First-principles data

an isolated pair of neutral B and Ag atoms (lowest electronic state found, relative to the separate atoms) was studied in scalar-relativistic Hartree-Fock (remark: not checked against measurements), where its interaction energy ΔE_int at 1.5 Å equals 3.715 eV, its interaction energy ΔE_int at 1.6 Å equals 2.229 eV and its interaction energy ΔE_int at 1.8 Å equals 0.512 eV.
the V + La system (two neutral atoms in free space) (lowest-energy electronic solution found, vs. two non-interacting atoms) was studied in scalar-relativistic CCSD(T) (remark: not checked against measurements; less sure, as one determinant describes the pair poorly), where its interaction energy ΔE_int at 1.8 Å equals 1.743 eV.
the Nb + Os system (two neutral atoms in free space) (lowest-energy electronic solution found, vs. two non-interacting atoms) was studied in scalar-relativistic Hartree-Fock (remark: not checked against measurements), where its interaction energy ΔE_int at 0.35 Å equals 10457.6 eV, its interaction energy ΔE_int at 0.4 Å equals 7178.9 eV, its interaction energy ΔE_int at 0.45 Å equals 5021.2 eV, its interaction energy ΔE_int at 0.5 Å equals 3540.7 eV, its interaction energy ΔE_int at 0.6 Å equals 1888.0 eV and its interaction energy ΔE_int at 0.7 Å equals 1085.1 eV.
Within scalar-relativistic Hartree-Fock, the Ca + Tc system (two neutral atoms in free space) (lowest-energy electronic solution found, vs. two non-interacting atoms) (remark: not checked against measurements) is found to have an interaction energy ΔE_int at 0.25 Å of 9071.0 eV, an interaction energy ΔE_int at 0.3 Å of 6033.1 eV, an interaction energy ΔE_int at 0.35 Å of 4131.4 eV, an interaction energy ΔE_int at 0.4 Å of 2863.9 eV, an interaction energy ΔE_int at 0.45 Å of 2056.6 eV and an interaction energy ΔE_int at 0.5 Å of 1518.7 eV.
Within scalar-relativistic Hartree-Fock, an isolated pair of neutral C and Zr atoms (lowest electronic state found, relative to the separate atoms) (remark: not checked against measurements) is found to have an interaction energy ΔE_int at 0.9 Å of 65.09 eV, an interaction energy ΔE_int at 1 Å of 37.76 eV, an interaction energy ΔE_int at 1.1 Å of 21.49 eV, an interaction energy ΔE_int at 1.2 Å of 11.62 eV, an interaction energy ΔE_int at 1.3 Å of 5.670 eV and an interaction energy ΔE_int at 1.4 Å of 2.234 eV.
an isolated pair of neutral Pd and Xe atoms (lowest electronic state found, relative to the separate atoms) was studied in scalar-relativistic CCSD(T) (remark: not checked against measurements; less sure, as one determinant describes the pair poorly), where its interaction energy ΔE_int at 0.8 Å equals 697.3 eV and its interaction energy ΔE_int at 0.9 Å equals 445.9 eV.
the Li + N system (two neutral atoms in free space) (lowest-energy electronic solution found, vs. two non-interacting atoms) was studied in scalar-relativistic ωB97M-V (remark: not checked against measurements), where its interaction energy ΔE_int at 0.05 Å equals 4502.4 eV, its interaction energy ΔE_int at 0.07 Å equals 2905.1 eV, its interaction energy ΔE_int at 0.1 Å equals 1772.6 eV, its interaction energy ΔE_int at 0.125 Å equals 1274.4 eV, its interaction energy ΔE_int at 0.15 Å equals 955.8 eV and its interaction energy ΔE_int at 0.2 Å equals 577.2 eV.
Within scalar-relativistic Hartree-Fock, an isolated pair of neutral As and Lu atoms (lowest electronic state found, relative to the separate atoms) (remark: not checked against measurements) is found to have an interaction energy ΔE_int at 0.35 Å of 8147.0 eV, an interaction energy ΔE_int at 0.4 Å of 5501.9 eV, an interaction energy ΔE_int at 0.45 Å of 3854.5 eV, an interaction energy ΔE_int at 0.5 Å of 2773.0 eV, an interaction energy ΔE_int at 0.6 Å of 1485.6 eV and an interaction energy ΔE_int at 0.7 Å of 815.5 eV.
the Ge + Lu system (two neutral atoms in free space) (lowest-energy electronic solution found, vs. two non-interacting atoms) was studied in scalar-relativistic ωB97M-V (remark: not checked against measurements), where its interaction energy ΔE_int at 0.35 Å equals 7956.5 eV, its interaction energy ΔE_int at 0.4 Å equals 5362.8 eV, its interaction energy ΔE_int at 0.45 Å equals 3750.7 eV, its interaction energy ΔE_int at 0.5 Å equals 2694.4 eV, its interaction energy ΔE_int at 0.6 Å equals 1444.7 eV and its interaction energy ΔE_int at 0.7 Å equals 790.7 eV.
an isolated pair of neutral I and Bi atoms (lowest electronic state found, relative to the separate atoms) was studied in scalar-relativistic MP2 (remark: not checked against measurements; lacks spin-orbit coupling, which matters here), where its interaction energy ΔE_int at 1.2 Å equals 168.5 eV, its interaction energy ΔE_int at 1.3 Å equals 113.0 eV, its interaction energy ΔE_int at 1.4 Å equals 76.76 eV, its interaction energy ΔE_int at 1.5 Å equals 52.40 eV, its interaction energy ΔE_int at 1.6 Å equals 35.65 eV and its interaction energy ΔE_int at 1.8 Å equals 15.71 eV.
Within scalar-relativistic MP2, an isolated pair of neutral F and Cl atoms (lowest electronic state found, relative to the separate atoms) (remark: not checked against measurements) is found to have an interaction energy ΔE_int at 0.35 Å of 1005.9 eV, an interaction energy ΔE_int at 0.4 Å of 728.6 eV, an interaction energy ΔE_int at 0.45 Å of 547.8 eV, an interaction energy ΔE_int at 0.5 Å of 421.7 eV, an interaction energy ΔE_int at 0.6 Å of 243.3 eV and an interaction energy ΔE_int at 0.7 Å of 134.0 eV.
Within scalar-relativistic MP2, the Kr + Cs system (two neutral atoms in free space) (lowest-energy electronic solution found, vs. two non-interacting atoms) (remark: not checked against measurements) is found to have an interaction energy ΔE_int at 1.5 Å of 51.27 eV, an interaction energy ΔE_int at 1.6 Å of 37.95 eV, an interaction energy ΔE_int at 1.8 Å of 21.03 eV, an interaction energy ΔE_int at 2 Å of 11.67 eV, an interaction energy ΔE_int at 2.2 Å of 6.411 eV and an interaction energy ΔE_int at 2.4 Å of 3.467 eV.